DFT results

We ran transition-state theory on ωB97M-V//r2SCAN+rVV10 on the reaction O-H* + Hf(MeCp)2Me2 → O-Hf(MeCp)2Me* + CH4 (Hf(MeCp)2Me2 = dimethylbis(methylcyclopentadienyl)hafnium) at a full inhibitor layer of acetic acid (bound by AcOH + OH* → C2H3O2* + H2O; 3.4 per nm²) on amorphous SiO₂ with 4.1 OH/nm² (lateral cell area 1.45 nm², under 10 Pa of gas) (remark: not checked against measurements; a spectator ligand has slipped on or left its metal; one patch of a glass that a learned potential made; the slab has a lower form; with estimated vibrations) and found that its log10 of the net rate per site in s⁻¹, ignoring competing reactions (150 °C) is -11.6, its log10 of the net rate per site in s⁻¹, ignoring competing reactions (250 °C) is -9.8 and its log10 of the net rate per site in s⁻¹, ignoring competing reactions (350 °C) is -8.6.
We ran transition-state theory on r2SCAN+rVV10 on the reaction Ru(EtCp)2 → Ru(EtCp)* + EtCp* (Ru(EtCp)2 = bis(ethylcyclopentadienyl)ruthenium) on amorphous WO3 with 4.1 OH per nm² (a model of tungsten's native oxide) (1.46 nm² cell, gas at 10 Pa) (remark: this method missed its lab check on sticking probabilities; a higher saddle may lie on the way; one patch of a glass that a learned potential made; the product can fall back, so it assumes a further step that takes 1 s; the saddle covers only part of the step; with estimated vibrations) and found that its log10 of the net rate per site in s⁻¹, ignoring competing reactions (150 °C) is -23.6, its log10 of the net rate per site in s⁻¹, ignoring competing reactions (250 °C) is -21.8, its log10 of the net rate per site in s⁻¹, ignoring competing reactions (350 °C) is -20.6 and its log10 of the net rate per site in s⁻¹, ignoring competing reactions (450 °C) is -19.7.
When the reaction SiH3(NSi2H6) → SiH3* + NSi2H6* (opening one of the surface's Si-Si bonds) on Si(100)-(2×1), with one H on each dimer atom (1.18 nm² cell, gas at 10 Pa) is calculated with transition-state theory on HSE06-D3(BJ)//r2SCAN+rVV10 (remark: r2SCAN+rVV10 missed its lab check on sticking probabilities; the product can fall back, so it assumes a further step that takes 1 s; with estimated vibrations), the log10 of the net rate per site in s⁻¹, ignoring competing reactions (150 °C) is -15.7, the log10 of the net rate per site in s⁻¹, ignoring competing reactions (250 °C) is -13.1, the log10 of the net rate per site in s⁻¹, ignoring competing reactions (350 °C) is -12.1 and the log10 of the net rate per site in s⁻¹, ignoring competing reactions (450 °C) is -12.4.
We ran transition-state theory on rev-vdW-DF2//r2SCAN+rVV10 on the reaction AlCl3 → AlCl2* + Cl* on clean (111) surface of copper (lateral cell area 0.88 nm², under 10 Pa of gas) (remark: this method missed its lab check on sticking probabilities; the product can fall back, so it assumes a further step that takes 1 s) and found that its log10 of the net rate per site in s⁻¹, ignoring competing reactions (150 °C) is -1.2, its log10 of the net rate per site in s⁻¹, ignoring competing reactions (250 °C) is -1.8, its log10 of the net rate per site in s⁻¹, ignoring competing reactions (350 °C) is -3.3 and its log10 of the net rate per site in s⁻¹, ignoring competing reactions (450 °C) is -4.4.